DFT results

intermetallic Pt5Ag4 (I4/mmm) | r²SCAN | DOS at EF 0.44 per eV per atom